* hexagonal VMoN2 (P-6m2): DFT-PBEsol average DOS within approximately ±0.4 eV of the Fermi level 0.443 states/eV per atom
* orthorhombic Ta2NbVN4 (Pmm2), neutral Nb-on-vanadium antisite defect, 32-atom cell: DFT-r2SCAN average DOS within approximately ±0.4 eV of the Fermi level 0.101 states/eV per atom
* orthorhombic Ag2SiTe3(010) slab (Cmc21), 11.4 Å film: DFT-HSE06 IP 5.51 eV
* tetragonal Mg4MnSTe4 (I-4): DFT-HSE06 net magnetic moment μ 0.50 μB per atom
* monoclinic PoHgSe2 (C2/m), atomically thin sheet, 4 layers: MGGAC IP 5.45 eV
* trigonal MoVC2(10-10) slab (P-3m1), 5.0 Å film: DFT-HSE06 average DOS within approximately ±0.2 eV of the Fermi level 0.335 states/eV per atom
* HgZn4S4Se (Imm2), (100) surface, 7.8 Å film: PBEsol+D3(BJ) electron affinity χ 3.81 eV
* cubic FeRh2In(110) slab (Fm-3m), 8.7 Å film: r²SCAN+rVV10 average DOS within approximately ±0.2 eV of the Fermi level 0.472 states/eV per atom, degree of spin polarisation around E_F -28.13 %, maximum site-projected spin moment 3.492 μB
* NiAuSn2 (Pmmn), (100) surface, 7.7 Å film: r²SCAN+rVV10 average DOS within approximately ±0.2 eV of the Fermi level 0.509 states/eV per atom
* HfAgCuIn, (110) film, about 14 Å thick, with Li for the outermost Ag: DFT-r2SCAN vacuum work function 3.83 eV
* tetragonal Ca6ZnAl (I4/mmm): DFT-PBEsol mean atomic volume 32.3 Å^3/atom
* triclinic Zr4Ti3N7 (P-1), Mo-for-Ti substitution (site 2 of 2), 1 in 6: BEEF-vdW average DOS within approximately ±0.4 eV of the Fermi level 0.385 states/eV per atom